Calculated properties

r2SCAN+D3(BJ) run on Ag2HgSnS2Se2 (Fmm2, orthorhombic) finished: V/N = 25.9 Å^3/atom
HSE run on CaPd2PSi (I4mm), on the lattice of CaPd2PAs finished: calculated bandgap energy = 0.00 eV
HSE run on LiGa2Ge (P4/mmm, tetragonal) (remark: doubtful) finished: average Fermi velocity = 12.27 10⁵ m/s
WC run on Y3InO (Pm-3m) (remark: without LO-TO splitting) finished: highest-frequency Γ mode without LO–TO splitting = 405 cm-1
GGA-PBEsol run on Ti3SnC (Pm-3m) finished: density of states N(E) averaged over approximately E_F ± 0.2 eV = 1.122 states/eV per atom, G_Hill = 43.17 GPa, E_Hill = 119.0 GPa, elastic stiffness constant C11 = 218.2 GPa, elastic stiffness constant C12 = 134.0 GPa, elastic stiffness constant C44 = 43.90 GPa
rSCAN run on MgScZn2 (Fm-3m, cubic) finished: V/N = 17.4 Å^3/atom
HISS+SOC run on Cu3Sn2 (C2/m, monoclinic) finished: density of states N(E) averaged over approximately E_F ± 0.2 eV = 0.237 states/eV per atom
HSE run on KLu2NbO6 (C2/m) finished: calculated bandgap energy = 5.19 eV
r2SCAN+D3(BJ) run on C2ZnN2S2 (P21/c, monoclinic) finished: V/N = 17.6 Å^3/atom
r²SCAN run on SiGeO4 (Cc, monoclinic), (001) plane strained biaxially by +1.6%, remaining dimensions unchanged (remark: doubtful: two programs disagree under PBEsol) finished: ⟨d_NN⟩ = 1.639 Å, longest Si bond length in the first coordination shell = 1.623 Å
PET-OMAD-S (machine-learned potential) run on La3GeTe2 (P-3m1, trigonal) finished: enthalpy of formation = -1.25 eV/atom
r²SCAN run on Al3InS6 (Cm, monoclinic), (001) in-plane biaxial strain of +2% finished: cell parameter a = 12.83 Å, b-axis length = 6.908 Å, c = 7.004 Å, crystal density = 2.437 g cm⁻³, ⟨d_NN⟩ = 2.264 Å, shortest Al–X distance (X in the first shell) = 2.206 Å